{"compound": "low quartz (silica)", "system": "N(i) center, spin magnetic moments of 1 and 0 μB in charge states 0 and -1, respectively", "method": "r2SCAN meta-GGA", "remark": "this method missed its lab check", "(0/-1) thermodynamic transition level above the valence band edge [eV]": 3.98, "(0/-1) thermodynamic transition level below the conduction band edge [eV]": 2.63}
{"compound": "amorphous Ga2O3", "system": "14 O atoms (those within 4 Å of the defect) at an O vacancy (charge +2; the missing O was bonded to 3 Ga; nearest metals Ga at 2.0 Å, Ga at 2.1 Å, Ga at 2.7 Å, Ga at 3.0 Å and Ga at 3.0 Å)", "method": "r2SCAN meta-GGA", "remark": "not checked against measurements; a learned potential made the glass; without the cell's charged background, about 0.2 eV higher per unit of positive charge", "mean O 1s ΔBE (initial state, same atoms, defective minus defect-free) [eV]": 0.27}
{"compound": "the aqueous cleavage of the Si-O bond of Si(OPO(OH)2)(OSiH3)2-OSiH3 (a cluster model of SiO2) by water (helped by H3PO4)", "system": "3 further explicit waters, etchant at 1 mol/L, associative path", "method": "PBE0-D3(BJ)/SMD//B3LYP-D4", "remark": "this method missed its lab check", "G(reactant complex) − G(separated reactants) at 25 °C [kJ mol⁻¹]": -17.0, "Gibbs free energy change at 25 °C from the separated reactants to transition state 1 (Si-O bond-forming step) [kJ mol⁻¹]": 38.2, "Gibbs energy change from the separated reactants to the first intermediate (adduct) at 25 °C [kJ mol⁻¹]": 35.9, "Gibbs free energy change from the isolated reactants to the second transition state (involving 2 H transfers) at 25 °C [kJ mol⁻¹]": 34.1, "G(INT2, adduct) − G(separated reactants) at 25 °C [kJ mol⁻¹]": 25.4, "G_rel of the 3rd intermediate (adduct, T = 25 °C, zero at isolated reactants) [kJ mol⁻¹]": 33.9}
{"compound": "Nb4N5", "space_group": "I4/m", "method": "RPBE//rev-vdW-DF2", "remark": "not checked against measurements", "formation energy from the elements [eV atom⁻¹]": -0.87}
{"compound": "Ni substituting for Si at the metastable form of the coincidence interface of Si-terminated NiSi2(111) with N-terminated TiN(111)", "system": "single antisite per 0.88 nm², domain-matched 7:12 in surface cells, rotated 10.9°, residual strain of -2.8% and -2.8% in the TiN", "method": "r2SCAN meta-GGA", "remark": "this method missed its lab check; an idealized interface, with no sites tried inside the TiN; the clean interface may be only metastable; the conductor would break within itself first; the fracture surfaces are metastable", "antisite-induced change in W_sep per atom, Rice–Wang thermodynamic model, antisite on the NiSi2 fracture surface (negative if embrittling) [eV]": -0.28, "ΔW_sep/A, antisite atom on the NiSi2 fracture surface [J/m2]": -0.05}
{"compound": "short-circuited Cr(001)/BaTiO3(001)/Cr(001) capacitor with a tetragonal P4mm film", "system": "16 cation planes thick, ending in TiO2 below and BaO above, bcc Cr strained to fit the film, single domain, polarized away from the top interface, planes counted from the interface that the polarization points away from", "method": "r2SCAN+rVV10", "remark": "not checked against measurements; an interface reacted", "average cation charge from Bader analysis in cation layer 7 [e]": 1.56, "average cation charge from Bader analysis in cation layer 8 [e]": 2.28, "average cation charge from Bader analysis in cation layer 9 [e]": 1.56, "average cation charge from Bader analysis in cation layer 10 [e]": 2.28, "average cation charge from Bader analysis in cation layer 11 [e]": 1.56, "average cation charge from Bader analysis in cation layer 12 [e]": 2.28}
{"compound": "In-Ga-Zn oxide (amorphous, 10:1:1 metal atomic ratio)", "system": "O atom (bonded to 3 In and 1 Zn; 3.58 Å from the defect) at an O vacancy (charge 0; the missing O was bonded to 3 In; nearest metals In at 2.0 Å, In at 2.1 Å, In at 2.3 Å, In at 2.9 Å and Zn at 3.2 Å)", "method": "r2SCAN meta-GGA", "remark": "not checked against measurements; a learned potential made the glass; it may ionize in a larger cell; with the core hole its sign may differ", "O 1s binding energy shift in the initial-state approximation, relative to the O mean in the pristine film [eV]": 0.24, "O 1s binding energy shift without final-state effects, relative to the same atom in the absence of the defect [eV]": -0.13}
{"compound": "N dangling bond (backed by three Ga) near the interface of SiO2 on the polar faces of GaN", "system": "0.8 Å into the GaN from interface 2, the N face, (000-1), of GaN against SiO2, total charge 0, reaction: N• + H2 → N-H + H", "method": "HISS", "remark": "one path at one site in one model; a higher saddle may be missing; not checked against measurements", "relative energy of the transition state (zero: separated neutral dangling bond and H2 gas molecule) [eV]": 0.61}
{"compound": "gas-phase EI fragmentation pathway CHBrI + e⁻ → CBrI + H⁺ + 2e⁻", "method": "r2SCAN-D4//ωB97X-D3(BJ)", "remark": "not checked against measurements", "thermodynamic threshold energy at 0 K [eV]": 17.45}
{"compound": "InGaZnO4 (R3m) with Nb on 11.1% of the Ga sites (1.4×10²¹ cm⁻³)", "system": "crystal with Ga and Zn in separate layers, periodic array of neutral dopants, at the undoped r2SCAN lattice, site symmetry m, no spin-orbit coupling", "method": "LAK on r2SCAN geometries", "remark": "not checked against measurements; another form is close in energy, and other methods may prefer it", "E_V(doped) − E_V(undoped) with the host cores aligned [eV]": -0.060, "unfolded spectral weight of the valence band maximum [%]": 96, "Nb character of the VBM [%]": 0.3, "exchange splitting of the valence band maximum (minority minus majority spin) [eV]": 0.009, "host-core-aligned shift of the conduction band minimum (CBM) with doping [eV]": 0.066, "spectral weight retained by the conduction band edge [%]": 96}
{"compound": "polar orthorhombic HfO2 (space group Pca2_1) with 12.5% of the cations replaced by Ga and 12.5% by Ta", "system": "σ = 0, Hf24Ga4Ta4O64 SQS (one configuration), homogeneous P reversal through P4_2/nmc", "method": "r2SCAN+rVV10", "remark": "the tetragonal structure is distorted", "mean anion displacement between the two polarization states, relative to the cations [angstrom]": 0.463, "Z* of an anion averaged over its travel [e]": -1.94}
{"compound": "gaseous RuF2(OH)⁺", "system": "triplet, cation of: difluoro(hydroxo)ruthenium", "method": "ωB97M-V//ωB97X-D3(BJ)", "E_el(quintet) − E_el(triplet) [eV]": 0.21}